DFT results

Task: estimate the RPBE//rev-vdW-DF2 result for the dissociation of adsorbed cyclo[CH(SiCl3)CHCHCHCH] into adsorbed Cp and SiCl3 on Si-terminated PtSi(011) (lattice parameters b < a < c) (remark: only an estimate, as no saddle converged).
Answer: forward barrier Ea,fwd, referenced to the adsorbed reactant 2.38 eV and transition-state energy relative to the gas-phase reactant 1.45 eV

Q: What does optB88-vdW//rev-vdW-DF2 give for the conversion of the SiI2OC(CH3)(CHC(CH3)(O)) adsorbate to acetylacetonate and SiI2 adspecies at the Si-terminated (011) surface of the MnP-type phase of RhSi (unit cell with b < a < c) (acac: acetylacetonate) (remark: the same calculation in rev-vdW-DF2 missed its lab check)?
A: The forward barrier Ea,fwd, referenced to the adsorbed reactant is 1.26 eV.

Task: estimate the RPBE//rev-vdW-DF2 result for the loss of one H atom from adsorbed CH2NH2 to the Hf/N-terminated HfN(100) surface, leaving CHNH2* and H* (remark: the program warned about an electronic state).
Answer: forward barrier Ea,fwd, referenced to the adsorbed reactant 1.50 eV

Task: estimate the r²SCAN+rVV10//rev-vdW-DF2 result for the transformation of surface-bound Mo(NH3)Cl3 into surface-bound Mo(HCl)(NH2)Cl2 on the Mo/N-terminated (001) facet of β-phase Mo2N (remark: the same calculation in rev-vdW-DF2 missed its lab check; the surface itself rearranges; the barrier may be far too high, as the path may not begin at the reactant's lowest pose; only an estimate, as no saddle converged).
Answer: forward barrier Ea,fwd, referenced to the adsorbed reactant 1.70 eV

Q: What does RPBE//rev-vdW-DF2 give for the reaction SiH2F2* → SiHF2* + H* on Co/Si-terminated CoSi(100) (remark: it probably has a faster way to split)?
A: The forward barrier Ea,fwd, referenced to the adsorbed reactant is 0.38 eV and the transition-state energy relative to the gas-phase reactant is -0.28 eV.

Task: estimate the rev-vdW-DF2 result for the reaction SiF3N(CH3)2* → SiF2N(CH3)2* + F* on Ni/Si-terminated NiSi(111) (remark: this method missed its lab check; the saddle is mainly another motion than the bond's breaking).
Answer: forward barrier Ea,fwd, referenced to the adsorbed reactant 0.47 eV and transition-state energy relative to the gas-phase reactant -0.20 eV

Q: What does rev-vdW-DF2 give for cleavage of hydrogen from surface-bound SiH3I, with SiH2I and H both staying adsorbed, on NiSi2(111) terminated by silicon (remark: this method missed its lab check)?
A: The forward barrier Ea,fwd, referenced to the adsorbed reactant is 0.49 eV and the transition-state energy relative to the gas-phase reactant is 0.10 eV.

Q: What does optB88-vdW//rev-vdW-DF2 give for cleavage of fluorine from surface-bound Al(C2H5)2F, with Al(C2H5)2 and F both staying adsorbed, on RuAl(100) terminated by aluminum (remark: the same calculation in rev-vdW-DF2 missed its lab check)?
A: The forward barrier Ea,fwd, referenced to the adsorbed reactant is 0.98 eV and the transition-state energy relative to the gas-phase reactant is -1.15 eV.

Task: estimate the rev-vdW-DF2 result for formation of cyclo[C(CC)CHCHCHCHCH]* and H* from cyclo[C(CHC)CHCHCHCHCH]* on the Mo(111) facet (remark: this method missed its lab check).
Answer: forward barrier Ea,fwd, referenced to the adsorbed reactant 0.95 eV

Q: What does rev-vdW-DF2 give for the dissociation of cyclo[CH(O)CH2CH2CHCHCH]* into chd* and O* on the Rh(111) surface (chd: 1,3-cyclohexadiene) (remark: this method missed its lab check)?
A: The forward barrier Ea,fwd, referenced to the adsorbed reactant is 0.70 eV.

Q: What does rev-vdW-DF2 give for the reaction Ru(tmm)(CO)2* → Ru(tmm)(CO)* + CO* on Ru/Si-terminated CsCl-type RuSi(110) (tmm: trimethylenemethane) (remark: this method missed its lab check)?
A: The forward barrier Ea,fwd, referenced to the adsorbed reactant is 0.34 eV.

Q: What does RPBE//rev-vdW-DF2 give for Ru(C2H4)(ads) → Ru(ads) + C2H4(ads) on Ru(10-11) (remark: DFT didn't follow the whole path)?
A: The forward barrier Ea,fwd, referenced to the adsorbed reactant is 0.70 eV.

Task: estimate the RPBE//rev-vdW-DF2 result for the loss of one H atom from adsorbed IrHF5 to the Al/Ir-terminated IrAl(110) surface, leaving IrF5* and H*.
Answer: forward barrier Ea,fwd, referenced to the adsorbed reactant 0.09 eV

Task: estimate the optB88-vdW//rev-vdW-DF2 result for the dissociation of cyclo[CH2CH2CH2CHCHCH]* into chd* and H* on the Co(0001) surface (chd: 1,3-cyclohexadiene) (remark: the same calculation in rev-vdW-DF2 missed its lab check).
Answer: forward barrier Ea,fwd, referenced to the adsorbed reactant 0.58 eV

Task: estimate the RPBE//rev-vdW-DF2 result for the reaction Rh(CH3CH(CH2)CH3)F3* → RhF3* + CH3CH(CH2)CH3* on Al/Rh-terminated RhAl(110) (remark: an earlier saddle may be higher).
Answer: forward barrier Ea,fwd, referenced to the adsorbed reactant 1.13 eV

Task: estimate the r²SCAN+rVV10//rev-vdW-DF2 result for SiFN(CH3)2(ads) → SiN(CH3)2(ads) + F(ads) on hexagonal MoSi2(10-11) (Si termination) (remark: the same calculation in rev-vdW-DF2 missed its lab check).
Answer: forward barrier Ea,fwd, referenced to the adsorbed reactant 0.96 eV

Task: estimate the optB88-vdW//rev-vdW-DF2 result for cleavage of hydrogen from surface-bound SiH3Cl, with SiH2Cl and H both staying adsorbed, on TaSi2(10-12) terminated by silicon (remark: the same calculation in rev-vdW-DF2 missed its lab check; it probably has a faster way to split).
Answer: forward barrier Ea,fwd, referenced to the adsorbed reactant 0.05 eV and transition-state energy relative to the gas-phase reactant -0.75 eV

Q: What does rev-vdW-DF2 give for hfac* → CF3C(O)CC(CF3)O* + H* on the Ir(211) surface (hfac: hexafluoroacetylacetonate) (remark: this method missed its lab check)?
A: The forward barrier Ea,fwd, referenced to the adsorbed reactant is 0.77 eV.

Task: estimate the rev-vdW-DF2 result for the dissociation of Ta(NH3)Br5* into Ta(NH3)Br4* and Br* on N-terminated ε-TaN(10-11) (remark: this method missed its lab check; the saddle is mainly another motion than the bond's breaking).
Answer: forward barrier Ea,fwd, referenced to the adsorbed reactant 0.07 eV

Task: estimate the RPBE//rev-vdW-DF2 result for the NO(a) → N(a) + O(a) dissociation step on the Si-terminated (112) facet of tetragonal WSi2 (remark: the surface itself rearranges).
Answer: forward barrier Ea,fwd, referenced to the adsorbed reactant 0.18 eV

Task: estimate the optB88-vdW//rev-vdW-DF2 result for the CH2C* → CH2* + C* reaction on aluminum-terminated θ-CuAl2(001) (remark: the same calculation in rev-vdW-DF2 missed its lab check).
Answer: forward barrier Ea,fwd, referenced to the adsorbed reactant 1.62 eV

Q: What does optB88-vdW//rev-vdW-DF2 give for the reaction Si2H6* → 2 SiH3* on Si-terminated C54-TiSi2(111) precovered with 8.8 Si per nm² (surface cell area 1.36 nm²) (remark: the same calculation in rev-vdW-DF2 missed its lab check on clean surfaces' barriers)?
A: The forward barrier Ea,fwd, referenced to the adsorbed reactant is 1.01 eV, the reverse activation energy relative to the separately adsorbed products is 1.80 eV and the transition-state energy relative to the gas-phase reactant is 0.56 eV.

Task: estimate the r²SCAN+rVV10//rev-vdW-DF2 result for the reaction CH3C* → CH3* + C* on Si-terminated TiSi(210) (axes b < c < a) (remark: the same calculation in rev-vdW-DF2 missed its lab check).
Answer: forward barrier Ea,fwd, referenced to the adsorbed reactant 2.23 eV

Task: estimate the rev-vdW-DF2 result for HCOOH* → HCO* + OH* on W(110) (remark: this method missed its lab check).
Answer: forward barrier Ea,fwd, referenced to the adsorbed reactant 0.24 eV and transition-state energy relative to the gas-phase reactant -1.57 eV